1. wurtzite zinc(II) oxide, defect pair of a S atom occupying an O lattice site and a Cu atom occupying a Zn lattice site, charge 0, spin 1/2, about Cs symmetry, nucleus: O with 1 Cu at 1.91 Å and 3 Zn at 1.96 to 1.98 Å, 1.91 Å from the atom with the most spin, mean of 2 alike: hybrid DFT (HSE06) isotropic hyperfine parameter a for ¹⁷O -22.2 MHz, A_dip(¹⁷O) (A∥ = A_iso + 2A_dip) -12.2 MHz, ¹⁷O quadrupole coupling constant 0.72 MHz, η_Q 0.61, integrated spin magnetization in the atom's Voronoi volume 0.066 electrons, site-projected net spin of s character (PAW sphere) 0.003 electrons
2. insertion channel of the gas-phase GeH2 + TaBr5 reaction leading to Ta(GeH2Br)Br4: PW6B95-D3(BJ)//ωB97X-D3(BJ) (remark: the same calculation in ωB97M-V missed its lab check on transition metals' reaction enthalpies; the bond is only partly broken in the product) enthalpy of reaction at 298 K -167.6 kJ mol⁻¹